First-principles data

Within HISS, F on O's site next to interstitial H in monoclinic HfO2 (P21/c) (on the O site with 3 Hf neighbours at a mean 2.08 Å, net spin 1 μB at charge +1 and 0 μB at charge 0, in a metastable form at charge 0) (remark: one charge is never the lowest (negative U); a lower electronic state was found; the host also self-traps holes; such values missed their lab check) is found to have an emission width at 0 K (hole capture at charge 0) of 0.50 eV.